DFT results

[PBEsol] InHf₄MgN₂ (#187): bulk modulus = 135 GPa
[PBEsol] In₆YLa₅ (#71): bulk modulus = 56 GPa
[PET-OMat-S (machine-learned potential)] MnCo2Ga8 (Cmmm): bulk modulus = 80 GPa
[MACE-MPA-0 (machine-learned potential)] CuBi₃GeSe₇ (#173): bulk modulus = 21 GPa